{"compound": "tetragonal Ti₂PtCu", "space_group": "I4/mmm", "method": "r²SCAN", "formation enthalpy [eV per atom]": -0.54}
{"compound": "monoclinic SmNpN₂Te", "space_group": "P2₁/m", "method": "r²SCAN", "formation enthalpy [eV per atom]": -1.67}
{"compound": "tetragonal Ag₂AlGeSe₄", "space_group": "I-4", "method": "r²SCAN+rVV10", "formation enthalpy [eV per atom]": -0.37}
{"compound": "rhombohedral Fe₂(CO₃)₃", "space_group": "R3", "method": "r²SCAN+U", "formation enthalpy [eV per atom]": -1.49}
{"compound": "monoclinic Ba₆Bi₃Sb", "space_group": "P2₁/c", "method": "r²SCAN+rVV10", "formation enthalpy [eV per atom]": -1.12}
{"compound": "orthorhombic Ca₃Au₇Sn₂Ge₂", "space_group": "Imm2", "method": "r²SCAN", "formation enthalpy [eV per atom]": -0.55}
{"compound": "monoclinic Ba₈PdAu₂In", "space_group": "P2/m", "method": "r²SCAN", "formation enthalpy [eV per atom]": -0.44}
{"compound": "orthorhombic Ca₃Ge", "space_group": "Cmcm", "method": "r²SCAN", "formation enthalpy [eV per atom]": -0.46}